PbGe14Si [P3m1], at 1 GPa
functional: GGA-PBEsol
density of states within about 0.4 eV of the Fermi level: 0.121 states/eV per atom

Y5ScIr3Pd3 [Imm2]
functional: EV93
density of states within about 0.4 eV of the Fermi level: 0.506 states/eV per atom

Ni3Ag6InSb [Cm], +0.5% uniaxial strain along [010]
functional: HSE
density of states within about 0.4 eV of the Fermi level: 0.318 states/eV per atom

ordered CuS0.5Te0.5 [R3m]
functional: GGA-PBEsol
density of states within about 0.4 eV of the Fermi level: 0.696 states/eV per atom

Mo3Al2C [P4132], +1.6% uniaxial strain along [111], other dimensions held
functional: r²SCAN
density of states within about 0.4 eV of the Fermi level: 0.640 states/eV per atom
energy relative to the unstrained cell: 3.832 meV/atom
uniaxial stress, positive in tension: 6.006 GPa

ordered HfSe0.5S0.5 [P-3m1], on the lattice of Ti2SeS
functional: GGA-PBEsol
density of states within about 0.4 eV of the Fermi level: 0.351 states/eV per atom

Au3Zn8 [C2/m]
functional: GGA-PBEsol
density of states within about 0.4 eV of the Fermi level: 0.217 states/eV per atom

Re4CrSi3 [I4/mcm]
functional: GGA-PBEsol
density of states within about 0.4 eV of the Fermi level: 0.785 states/eV per atom

Ca2PtRhSi2 [P21/m], +0.75% biaxial strain in the (001) plane
functional: r2SCAN-L
density of states within about 0.4 eV of the Fermi level: 0.570 states/eV per atom

CaCdCu4O6 [Pmm2], +1% biaxial strain in the (001) plane, other dimensions held
functional: vdW-DF-cx
density of states within about 0.4 eV of the Fermi level: 0.298 states/eV per atom

HfZnMn [I4mm]
functional: TM
density of states within about 0.4 eV of the Fermi level: 0.748 states/eV per atom
largest spin moment on one atom: 2.694 μB

C12H16Cl2AuN4O2 [P-1], -0.8% biaxial strain in the (001) plane
functional: rVV10
remark: doubtful: the average over energy may be far from the value at the Fermi level itself, and can even change the other way
density of states within about 0.4 eV of the Fermi level: 0.074 states/eV per atom